First-principles data

## r-boron nitride
rev-vdW-DF2 results
a-axis length: 2.513 Å
unit-cell edge length c: 9.739 Å
mass per unit volume: 2.321 g cm⁻³
average nearest-neighbor distance: 1.451 Å
average interlayer distance d: 3.247 Å
experiment: a = 2.504, c = 10.01 Å (r-BN), density 2.25 g/cm³ (rhombohedral)